Computed values

ScMn₃Pd₁₂ (P4/mmm, no. 123)
functional: GGA-PBEsol
formation energy from the elements: -0.35 eV atom⁻¹

Cs₂CaMg₂Te₄ (C2/m, no. 12)
functional: PET-OMat-S (machine-learned potential)
formation energy from the elements: -1.19 eV atom⁻¹

SrGeS₂O₈ (R3̄m, no. 166)
functional: GGA-PBEsol
formation energy from the elements: -1.79 eV atom⁻¹

ordered Hg₀.₅Zn₀.₅O (I4₁/amd, no. 141)
functional: LDA
remark: doubtful: it includes the strain energy of another functional's geometry
formation energy from the elements: -1.05 eV atom⁻¹

HfMo₂Se₈ (P3̄m1, no. 164)
functional: MACE-MPA-0 (machine-learned potential)
remark: doubtful: it includes the strain energy of another functional's geometry
formation energy from the elements: -0.28 eV atom⁻¹

CrNb₃C₂N₂ (P3m1, no. 156)
functional: MACE-MPA-0 (machine-learned potential)
formation energy from the elements: -0.43 eV atom⁻¹

Ir₄Cu₅Al₃ (P3m1, no. 156)
functional: r2SCAN+rVV10
remark: doubtful: it includes the strain energy of another functional's geometry
formation energy from the elements: -0.25 eV atom⁻¹

Sr₂ZrBiO₆ (P2₁/c, no. 14)
functional: r²SCAN
formation energy from the elements: -2.78 eV atom⁻¹